Formula  System  Functional  Remark  Energy as two hydroxyls less that as the whole molecule [eV]
one added water molecule (whole or as two hydroxyls) in amorphous InGaZnO4 of low density (4.75 g/cm³)  at a site beside a void where it rests at charge 0 as two hydroxyls, with O bonded to Zn at 2.00 Å, In at 2.30 Å, In at 2.51 Å, and O bonded to Zn at 2.01 Å, In at 2.19 Å  DD-PBE0  a learned potential made the glass; not checked against measurements, and a related check on crystals missed; one site in one model  -0.14